DFT results

Compound  Space group  Case  Method  Result
Cs2Ti9Pb5Bi6  Fmmm, no. 69  -  r2SCAN+rVV10  elongation of the equilibrium morphology 1.04; flatness of the equilibrium crystal habit 5.11; proportion of the equilibrium particle surface occupied by the dominant facet type 73 %; Wulff-shape surface energy Σγ_hkl A_hkl/ΣA_hkl 0.36 J/m^2; formation energy of a 5 nm nanoparticle -0.174 eV atom⁻¹; degree of sphericity of the equilibrium crystal habit 0.60
brownmillerite barium indate  -  (010) surface  r²SCAN  IP 5.41 eV
Cs2TeSe4  C2, no. 5  -  r2SCAN+rVV10  formation energy per atom -0.66 eV atom⁻¹
dehydroxylated pyrophyllite (Al2Si4O11)  P-1, no. 2  -  r2SCAN+D4  net magnetic moment μ 0.00 μ_B/atom